Simulation summary

4H-silicon carbide [P6₃mc, hexagonal], interstitial Fe, 4H polytype, charge -2, no free-carrier scattering, 1e20 defects/cm³, averaged over directions by r2SCAN + T-matrix and Boltzmann transport (remark: this method missed its lab check on dopants that give free carriers; the defect's scattering is probably a little low) → lattice thermal conductivity at room temperature with defect scattering from force-constant changes only (defect mass neglected) 306 W m-1 K-1